{"compound": "ZrCp(NMe2)3 adsorbed on Si(111), with one Cl on each top Si atom", "system": "coverage 0.87 per nm², intact", "method": "rev-vdW-DF2//r²SCAN+rVV10", "remark": "not checked against measurements; the gap nearly closes, so it's sensitive to the cell and method", "ΔE_ads (negative means binding) [eV]": -0.56}
{"compound": "cubic indium oxide", "system": "indium-site magnesium neighboring indium-site magnesium, charge -1, spin 1/2, on the In site with 6 O at a mean 2.18 Å and the In site with 6 O at a mean 2.19 Å, about C1 symmetry, nucleus: O with 1 Mg at 2.10 Å and 3 In at 2.17 to 2.24 Å, 2.62 Å from the atom with the most spin", "method": "HSE06 hybrid DFT", "remark": "this charge is never the stable one", "PAW-sphere p spin population of the atom [electrons]": 0.080}
{"compound": "gallium zinc oxide (amorphous, 5 Ga per 1 Zn)", "system": "O atom (neighbours Ga at 1.89 Å (which has 4 O), Ga at 1.93 Å (4 O), Ga at 1.94 Å (4 O); 2.22 Å from the defect) at an O vacancy (charge +2; the missing O was bonded to 3 Ga; nearest metals Ga at 2.2 Å, Ga at 2.3 Å, Ga at 2.4 Å, Ga at 2.9 Å and Ga at 3.3 Å)", "method": "r²SCAN with half a core hole", "remark": "such values missed their lab check; a learned potential made the glass", "ΔE_onset (O K-edge XAS, relative to the same atom without the defect) [eV]": 0.31, "centre-of-gravity shift of the O K-edge absorption spectrum with respect to the same atom in the defect-free cell [eV]": -0.51}
{"compound": "hydroxylated α-Al2O3(0001), with 15.3 bridging OH per nm²", "system": "C atom (in a molecule with no bond to the surface; bonded to 2 H and 2 C; one of 2 alike) of intact adsorbed BuNH2, coverage 0.73 per nm²", "method": "r²SCAN+rVV10", "bond distance R(C–H) [Å]": 1.10, "shortest C–C bond length [Å]": 1.52, "longest C–C bond [Å]": 1.53, "z − z(top heavy atom of the adsorbate-free surface) [Å]": 3.2}